Computed values

- Cd3Te2Br2 in P-4m2, Se on Br's site: the study of a defect (r2SCAN+rVV10, against HSE06's band edges) E$_{f}$(defect) at E$_{F}$ = (E$_{V}$ + E$_{C}$)/2 for the most favorable chemical potentials 0.83 eV
- antifluorite K$_{2}$Se in Fm$\bar{3}$m, As on the Se site: the study of a defect (r2SCAN, against HSE06's band edges) E$_{f}$(defect) at E$_{F}$ = (E$_{V}$ + E$_{C}$)/2 for the most favorable chemical potentials 0.74 eV, acceptor-related emission peak energy 1.77 eV, classical barrier for nonradiative carrier capture 1.85 eV
- orthorhombic ordered Sc$_{0.25}$Al$_{0.75}$N in Pmn2$_{1}$, F on the N site: the study of a defect (r2SCAN, against HSE06's band edges) E$_{f}$(defect) at E$_{F}$ = (E$_{V}$ + E$_{C}$)/2 for the most favorable chemical potentials 1.21 eV
- orthorhombic Be$_{3}$Ge$_{2}$SiAs$_{6}$ in Fdd2, H interstitial: the study of a defect (r2SCAN+rVV10, against HSE06's band edges) E$_{f}$(defect) at E$_{F}$ = (E$_{V}$ + E$_{C}$)/2 for the most favorable chemical potentials 2.15 eV
- trigonal LaBiSbI$_{3}$ in P3, H interstitial: the study of a defect (r2SCAN+rVV10, against HSE06's band edges) E$_{f}$(defect) at E$_{F}$ = (E$_{V}$ + E$_{C}$)/2 for the most favorable chemical potentials 0.29 eV
- Ba4Sr4Ca4H5F19 in P-42m, H vacancy: the study of a defect (r2SCAN, against HSE06's band edges) E$_{f}$(defect) at E$_{F}$ = (E$_{V}$ + E$_{C}$)/2 for the most favorable chemical potentials -0.85 eV
- trigonal HfMo$_{2}$O$_{8}$ in P$\bar{3}$1c, Ru interstitial: the study of a defect (r2SCAN+rVV10, against HSE06's band edges) E$_{f}$(defect) at E$_{F}$ = (E$_{V}$ + E$_{C}$)/2 for the most favorable chemical potentials 0.83 eV, E$_{f}$(Ru_i) at E$_{F}$ = E$_{VBM}$ + E$_{g}$/2 with μ_Ru at its elemental value 0.36 eV
- tetragonal BiOS in I4/mmm, H interstitial: the study of a defect (r2SCAN+rVV10, against HSE06's band edges) E$_{f}$(defect) at E$_{F}$ = (E$_{V}$ + E$_{C}$)/2 for the most favorable chemical potentials 1.16 eV
- kesterite Cu$_{2}$MgSnSe$_{4}$, H interstitial: the study of a defect (r2SCAN, against HSE06's band edges) E$_{f}$(defect) at E$_{F}$ = (E$_{V}$ + E$_{C}$)/2 for the most favorable chemical potentials 1.48 eV
- cubic LuAlO$_{3}$ in Ia$\bar{3}$, Li interstitial: the study of a defect (r2SCAN, against HSE06's band edges, with one trapped carrier's self-interaction removed) E$_{f}$(defect) at E$_{F}$ = (E$_{V}$ + E$_{C}$)/2 for the most favorable chemical potentials 0.59 eV, E$_{f}$(Li_i) at E$_{F}$ = E$_{VBM}$ + E$_{g}$/2 with μ_Li at its elemental value -0.08 eV
- tetragonal GaBAs$_{2}$ in I$\bar{4}$2d, H interstitial: the study of a defect (r2SCAN, against HSE06's band edges) E$_{f}$(defect) at E$_{F}$ = (E$_{V}$ + E$_{C}$)/2 for the most favorable chemical potentials 2.13 eV
- PbLaRhTiO6 in R3, Al on Ti's site: the study of a defect (r2SCAN, against HSE06's band edges, with one trapped carrier's self-interaction removed) E$_{f}$(defect) at E$_{F}$ = (E$_{V}$ + E$_{C}$)/2 for the most favorable chemical potentials 0.14 eV